B2Al3P5 [No. 160]
functional: DFT (PBEsol)
hole mass (harmonic mean over directions): 0.347 m_e

C3H12AlN [No. 160], at 1 GPa
functional: MGGAC
remark: doubtful
hole mass (harmonic mean over directions): 2.896 m_e

BaCaCdAs2 [No. 36]
functional: DFT (r2SCAN)
hole mass (harmonic mean over directions): 0.268 m_e

fcc Ar [Fm-3m]
functional: DFT (PBEsol)
remark: doubtful
hole mass (harmonic mean over directions): 3.574 m_e